DFT results

low-density amorphous structure of InGaZnO4 at 5.53 grams per cubic centimetre, O atom (bonded to 2 Ga and 1 Zn; 2.77 Å from the defect) at interstitial H (charge -1; as a hydroxyl; nearest metals Zn at 2.5 Å, Ga at 2.6 Å, In at 2.7 Å, Zn at 2.8 Å and Ga at 3.0 Å) | DFT-r2SCAN (remark: such values missed their lab check; a learned potential made the glass; the structure isn't a minimum in HSE06; metals trap two of the electrons, and in HSE06 such forms are almost never as stable as charge +1; includes a lasting rearrangement of the glass) | C_Q (e²qQ/h) of ¹⁷O: 5.05 MHz | EFG tensor asymmetry: 0.69